freestanding (111)-oriented HfO<sub>2</sub> thin film 6 cation layers thick, cut from the ferroelectric orthorhombic Pca2_1 phase, c-polarized, +P face with 1 extra OH⁻ and −P face with 1 extra H⁺, doped 2 Gd for Hf with 1 O vacancy per 45 Å² cell, dopants at the +P surface; r2SCAN+rVV10 (remark: not checked against measurements; includes a lasting rearrangement of the host); solution energy relative to bixbyite Gd<sub>2</sub>O<sub>3</sub> and monoclinic HfO<sub>2</sub>: -1.005 eV per Gd
m-Hf<sub>0.5</sub>Zr<sub>0.5</sub>O<sub>2</sub> (111) slab in vacuum (P21/c, 6 cation layers), Hf and Zr in alternating planes, unpassivated surfaces, 2 Gd replacing Hf and 1 O vacancy per 49-Å² cell, dopants centrally placed; LDA on r2SCAN+rVV10 geometries (remark: not checked against measurements); solution energy relative to bixbyite Gd<sub>2</sub>O<sub>3</sub> and monoclinic HfO<sub>2</sub>: 0.635 eV per Gd; doping-induced change in vacuum-level offset (absolute value): 0.24 eV